We ran r²SCAN on MgPt₅Zn₄ in No. 123 and found that its theoretical band gap is 0.00 eV.
We ran HSE on GeSn in No. 194 (remark: doubtful: it includes the strain energy of another functional's geometry) and found that its energy of formation is 0.04 eV/atom.
We ran GGA-PBEsol on Ge₃Ru₄Ti in No. 47 and found that its energy of formation is -0.46 eV/atom.
When the (110) AgSn surface in No. 87 (15.0 Å thick film) is calculated with DFT-LDA (remark: doubtful: it includes the strain energy of another functional's geometry), the surface energy is 0.62 J/m2.
We ran EAM (force field) on Zr4Al in I4/m (remark: without LO-TO splitting) and found that its top optical phonon is 201 cm-1.
When the (101) CrV₈ surface in No. 139 (11.1 Å thick film) is calculated with SevenNet-l3i5 (machine-learned potential), the surface energy is 2.77 J/m2.
We ran HISS on the (100) surface of Sc5In2Al in I4/mmm (4.5 Å film) and found that its density of states within about 0.2 eV of the Fermi level is 0.466 states/eV per atom.
We ran GGA-PBEsol on Cd2HgZn2S5 in Cm and found that its mean electron mass is 0.11 m_e.
When the (010) AlGaNSb surface in No. 9 (3.7 Å thick film) is calculated with GGA-PBEsol, the electron affinity is 3.62 eV.
When the point defect Cu_Pb (7-fold site) in Pb₂STe in No. 160 (1 out of 14) is calculated with HSE, the theoretical widest gap near the Fermi level is 1.549 eV and the theoretical gap between filled and empty levels is 0.000 eV.
We ran HSE on the neutral point defect S_Sb (site 2 of 2) in a sheet of S₃Sb₂ (supercell of 30 atoms) (remark: doubtful) and found that its work function is 4.84 eV.
We ran r²SCAN on the (001) Co₃NbTi₂ surface in No. 74 (11.7 Å thick film) and found that its work function is 4.26 eV.
When Ba₂Pt₅Si in No. 107 is calculated with HSE, the density of states within about 0.4 eV of the Fermi level is 0.280 states/eV per atom.
When the neutral point defect V_Ga in Ba₃Ga₂ in No. 127 (supercell of 40 atoms) is calculated with SOGGA, the density of states within about 0.4 eV of the Fermi level is 1.235 states/eV per atom.
We ran vdW-DF3-opt2 on the point defect Tl_In (site 1 of 5) in Ca₃In₁₂Sn in No. 123 (1 out of 24) and found that its density of states within about 0.4 eV of the Fermi level is 0.496 states/eV per atom.
We ran HSE on the (100) As₄BeSn₂Zn surface in No. 82 (8.6 Å thick film) and found that its electron affinity is 3.87 eV.